Computed values

GGA-PBEsol predicts that UNi₃Pt₂ (Imm2, #44) has an E_form of -0.36 eV/atom.
GGA-PBEsol gives YLu5Al2N2 (I4/mmm) an E_form of -0.99 eV/atom.
PET-OMAD-S (machine-learned potential) predicts that ordered GaSb₀.₅As₀.₅ (Cmmm, #65) has an E_form of -0.13 eV/atom.
r2SCAN+D3(BJ)-ATM predicts that a nanosheet of BiSb₃Se₄Te₂ (Cm, #8) (1 monolayer) has an E_form of -0.18 eV/atom.